First-principles data

Calculations on the Be_Ga–F_N center in gallium nitride (minimum-energy configuration at every charge state) with HSE06 (remark: not checked against measurements) yield a relaxation volume (charge +1, Fermi level at the valence band top) of -1.3 Å³, a relaxation volume (charge +1, Fermi level at the conduction band bottom) of 4.8 Å³, a slope of the formation energy with tensile biaxial strain in the (001) plane (charge +1, Fermi level at the valence band top) of -31 meV/%, a slope of the formation energy with tensile strain under uniaxial stress along [100] (charge +1, Fermi level at the valence band top, minimum over orientations) of -29 meV/% and a slope of the formation energy with tensile strain under uniaxial stress along [100] (charge +1, Fermi level at the valence band top, maximum over orientations) of 27 meV/%.
With r2SCAN on HSE06 geometries, we obtain for a Be_Si center in 4H-silicon carbide (4H polytype, charge -1, spin 1/2, on the hexagonal site of Si, about Cs symmetry, nucleus: C with 4 Si at 1.89 to 1.90 Å, 2.95 Å from the atom with the most spin, mean of 2 alike) (remark: in a test radical the isotropic part was over 25% off the all-electron value) an isotropic ¹³C hyperfine coupling a of 15.7 MHz and an axial ¹³C hyperfine coupling b (A∥ = a + 2b) of 5.84 MHz.
Calculations on the reaction Zr* + 4 F* + 3 CH3SH(g) → Zr vacancy + ZrF(SCH3)3(g) + 3 HF(g) at a top Zr atom (originally bonded to 6 F; already out on the surface, 6.4 Å from its lattice site) on fluorinated monoclinic ZrO2(-111), with 18.0 F per nm² (in a rebuilt form of the surface, 1.33 nm² cell) with r2SCAN+rVV10 (remark: this method missed its lab check on which materials etch; the surface has many rebuilt forms, and lower ones may exist; the surface is metastable, as it has a lower form) yield an overall reaction energy per atom removed of 5.20 eV.
Calculations on a Si atom (bonded to 1 O at 1.62 Å, 1 N at 1.84 Å and 2 Si at 2.41 to 2.44 Å; bonded to the added N; 0.8 Å into the Si from the interface) at a Si dangling bond (backed by three Si) with N in place of the Si (charge 0; 1.2 Å into the Si from the interface) in a stack of HfO2 on Si(001) with HSE06 ΔSCF (remark: atoms' shifts narrowly missed their lab check; one small model of the interface; the frozen core made Si's shifts 12% too large in test molecules) yield a core-level Si 2p binding-energy shift (relative to the same atom without the defect) of 0.63 eV.